Formula; Space group; System; Functional; Remark; Result
titanium disilicide (TiSi₂); Fddd; tantalum at the titanium position, a < b < c; PBEsol; not checked against measurements; "formation energy relative to that of Ta's most stable site (extreme Ti-rich limit, where a native defect costs no energy) 0.00 eV; formation energy relative to that of Ta's most stable site (extreme Si-rich limit, where a native defect costs no energy) 0.00 eV; formation energy relative to that of Ta's most stable site (chemical potentials midway between their two extremes) 0.00 eV"
cobalt disilicide (CoSi₂); Fm3̄m; off-center Ta_Co; r2SCAN; not checked against measurements; "formation energy relative to that of Ta's most stable site (extreme Co-rich limit, where a native defect costs no energy) 2.05 eV; formation energy relative to that of Ta's most stable site (extreme Si-rich limit, where a native defect costs no energy) 1.11 eV; formation energy relative to that of Ta's most stable site (chemical potentials midway between their two extremes) 1.58 eV"